Calculated properties

The band of the O-H stretch of hydrogen-bonded OH bonded to Si (one mode per cell) at the reacting site after the step Ta-O-H* + HfCl4 → Ta-O-HfCl3* + HCl (earlier: TaCl5 binds at O-H and loses Cl as HCl, then H2O replaces the grafted group's Cl with OH, releasing HCl (four times)) on SiO₂(101) (α-cristobalite, 4.9 single silanols/nm²) (1.6 nm² cell) was studied in rev-vdW-DF2 (remark: such values missed their lab check in r2SCAN+rVV10; the product may have lower forms), where its ν̃_harm equals 3346 cm^-1.